compound, space group, case, theory, strain-induced change in total energy [meV atom⁻¹], stress along the uniaxial loading direction (positive for tension) [GPa]
2H-WSe2, P63/mmc, -3% uniaxial strain along [11-20], GFN1-xTB (tight binding), 10.38, -6.165